DFT results

| Crystal | Space group | System | Theory | Remark | Formation energy [eV/atom] | observed |
|---|---|---|---|---|---|---|
| ZrAl₂PbSe₆ | I4̄2m | - | SevenNet-0 (machine-learned potential) | - | -0.66 | - |
| Ca3Ti2SnO9 | P4/mmm | - | DFT (PBEsol) | - | -2.85 | - |
| LiGaC | F-43m | - | DFT (PBEsol) | doubtful | 0.15 | - |
| Nb₂ZrSnS₈ | P3m1 | - | DFT (LDA) | doubtful: it includes the strain energy of another functional's geometry | -1.10 | - |
| Re₂W | Fmmm | - | DFT (LDA) | doubtful: it includes the strain energy of another functional's geometry | 0.20 | - |
| TiHf₂O₆ | Immm | - | DFT (PBEsol) | - | -3.26 | - |
| Ga₇P₄Sb₃ | Cm | Cm-type order, 33% pairs of dissimilar atoms | SCAN | doubtful: it includes the strain energy of another functional's geometry | -0.27 | - |
| HfBaSb₂S₂ | P4mm | - | DFT (PBEsol) | doubtful: it includes the strain energy of another functional's geometry | -1.02 | - |
| ZnS | P3m1 | - | PBE+D3(BJ) | doubtful: it includes the strain energy of another functional's geometry | -0.91 | ZnS (zinc blende, F-43m): formation enthalpy -203 kJ/mol (298 K) |
| MoSnO₅ | Amm2 | - | DFT (PBEsol) | - | -1.68 | - |
| Tm8NiTl3 | P63mc | - | DFT (PBE) | - | -0.31 | - |
| Ga₂Au₂SSe₃ | P3m1 | - | rev-vdW-DF2 | doubtful: it includes the strain energy of another functional's geometry | -0.10 | - |